Computed values

Task: estimate the PET-OMAD-S (machine-learned potential) result for Ta2Nb9 (space group C2/m).
Answer: enthalpy of formation 0.00 eV per atom

Q: What does hybrid DFT (HSE06) give for Pt7Ag (space group Fm-3m)?
A: The enthalpy of formation is -0.03 eV per atom.

Task: estimate the RPA@r2SCAN result for CaSnN2 (space group Pmmn).
Answer: enthalpy of formation -0.37 eV per atom

Q: What does MACE-MPA-0 (machine-learned potential) give for Ti2PtAl3 (space group P63/mmc)?
A: The enthalpy of formation is -0.71 eV per atom.

Q: What does revTPSS give for WMoTe4 (space group Amm2) (remark: doubtful: it includes the strain energy of another functional's geometry)?
A: The enthalpy of formation is -0.19 eV per atom.

Q: What does RPA@r2SCAN give for AgBiTe2 (space group R3m) (remark: doubtful: it includes the strain energy of another functional's geometry)?
A: The enthalpy of formation is 0.03 eV per atom.

Q: What does PET-OMat-S (machine-learned potential) give for Hf2PdSi2 (space group C2/m)?
A: The enthalpy of formation is -0.86 eV per atom.

Q: What does hybrid DFT (HSE06) give for Y2Sb (space group P4/nmm)?
A: The enthalpy of formation is -0.99 eV per atom.